DFT results

Compound; Symmetry; Functional; Remark; Formation energy from the elements [eV atom⁻¹]
C12H4I4Se2S4; P-1, #2; optB88-vdW; doubtful: it includes the strain energy of another functional's geometry; 0.19
TaIrCuIn; F-43m, #216; DFT-r2SCAN; -; -0.25